We ran ωB97X-D3(BJ) on the transition structure for gas-phase silyl-group transfer between WF<sub>6</sub> and SiH<sub>2</sub>Cl<sub>2</sub> to form W(SiHCl<sub>2</sub>)F<sub>5</sub> and HF (singlet path) and found that its H-F distance (forming bond) is 1.19 Å and its H-F Mayer bond order (forming bond) is 0.35.
We ran ωB97X-D3(BJ) on the first-order saddle point on the gas-phase protolysis pathway from MoF<sub>6</sub> + CH<sub>3</sub>OH to Mo(CH<sub>3</sub>O)F<sub>5</sub> + HF (singlet path) and found that its H-F distance (forming bond) is 1.08 Å and its H-F Mayer bond order (forming bond) is 0.59.
When the reactant complex (RC) of the protolysis TiF<sub>4</sub>(g) + CH<sub>3</sub>OH(g) → Ti(CH<sub>3</sub>O)F<sub>3</sub>(g) + HF(g) (singlet) is calculated with ωB97X-D3(BJ), the H-F distance (bond that the reaction forms) is 2.50 Å and the H-F Mayer bond order (bond that the reaction forms) is 0.00.
When the first-order saddle point on the gas-phase protolysis pathway from TiF<sub>4</sub> + HCOOH to Ti(HCOO)F<sub>3</sub> + HF (singlet path) is calculated with ωB97X-D3(BJ), the H-F distance (forming bond) is 0.96 Å and the H-F Mayer bond order (forming bond) is 0.85.
We ran ωB97X-D3(BJ) on the transition structure for gas-phase silyl-group transfer between MoF<sub>5</sub> and SiH<sub>4</sub> to form Mo(SiH<sub>3</sub>)F<sub>4</sub> and HF (doublet path) and found that its H-F distance (forming bond) is 1.21 Å and its H-F Mayer bond order (forming bond) is 0.38.
When the first-order saddle point on the gas-phase reaction path from WF<sub>6</sub> + Si(OH)(OSiH<sub>3</sub>)<sub>3</sub> to W(OSi(OSiH<sub>3</sub>)<sub>3</sub>)F<sub>5</sub> + HF (singlet path; second reactant: a molecular model of a lone silanol; surface modeled: silica) is calculated with ωB97X-D3(BJ), the H-F distance (forming bond) is 1.08 Å and the H-F Mayer bond order (forming bond) is 0.60.
When the first-order saddle point on the gas-phase protolysis pathway from WF<sub>6</sub> + H<sub>2</sub>O<sub>2</sub> to W(OOH)F<sub>5</sub> + HF (singlet path) is calculated with ωB97X-D3(BJ), the H-F distance (forming bond) is 1.04 Å and the H-F Mayer bond order (forming bond) is 0.67.
When the first-order saddle point on the gas-phase reaction path from WF<sub>6</sub> + Si(NH<sub>2</sub>)<sub>4</sub> to W(NHSi(NH<sub>2</sub>)<sub>3</sub>)F<sub>5</sub> + HF (singlet path; second reactant: a molecular model of an amino group; surface modeled: silicon nitride) is calculated with ωB97X-D3(BJ) (remark: another of the model's groups binds in the highest saddle, which may lie too low), the H-F distance (forming bond) is 1.12 Å and the H-F Mayer bond order (forming bond) is 0.54.
We ran ωB97X-D3(BJ) on the TS for the gas-phase reaction of HF with SiCl(OSiH<sub>3</sub>)<sub>3</sub> to give HCl and SiF(OSiH<sub>3</sub>)<sub>3</sub> (singlet path; second reactant: a molecular model of a chloride; surface modeled: silica) and found that its H-F distance (breaking bond) is 1.03 Å, its H-F Mayer bond order (breaking bond) is 0.66, its Si-Cl distance (breaking bond) is 2.44 Å, its Si-Cl Mayer bond order (breaking bond) is 0.62, its H-Cl distance (forming bond) is 1.71 Å and its H-Cl Mayer bond order (forming bond) is 0.31.
We ran ωB97X-D3(BJ) on the reactant complex (RC) of the protolysis AlF<sub>3</sub>(g) + CH<sub>3</sub>OH(g) → Al(CH<sub>3</sub>O)F<sub>2</sub>(g) + HF(g) (singlet) and found that its H-F distance (bond that the reaction forms) is 2.76 Å and its H-F Mayer bond order (bond that the reaction forms) is 0.00.
When the activated complex in the gas-phase protolytic reaction between RuF₅ and N₂H₄ that yields Ru(NH₂NH)F₄ and HF (quartet path) is calculated with ωB97X-D3(BJ), the H-F distance (forming bond) is 1.06 Å and the H-F Mayer bond order (forming bond) is 0.66.
When the gas-phase reaction HF + cyclo[OSiH2OSiH2OSiH2OSiH2] → HOSiH2OSiH2OSiH2OSiH2F (second reactant: a molecular model of a siloxane ring of four Si; surface modeled: silica) is calculated with ωB97X-D3(BJ), the H-F distance (broken bond, in the product) is 2.15 Å, the H-F Mayer bond order (broken bond, in the product) is 0.03, the H-O distance (new bond in the product) is 0.96 Å, the H-O Mayer bond order (new bond in the product) is 0.93, the Si-F distance (new bond in the product) is 1.61 Å and the Si-F Mayer bond order (new bond in the product) is 1.03.